{"formula": "YAl3N4", "sg": "Cm, No. 8", "case": "Pd_{Al}, ordered-alloy cell, site 2a, N coordination number 4, mean interatomic distance to these N atoms 1.95 Å", "xc": "DFT-HSE06", "closest palladium–nitrogen distance, charge state +3 [Å]": 1.82, "off-center distance of the Pd dopant, charge state +3 [Å]": 0.62, "closest palladium–nitrogen distance, charge state +2 [Å]": 1.92, "off-center distance of the Pd dopant, charge state +2 [Å]": 0.80, "closest palladium–nitrogen distance, charge state 0 [Å]": 1.96, "off-center distance of the Pd dopant, charge state 0 [Å]": 0.20}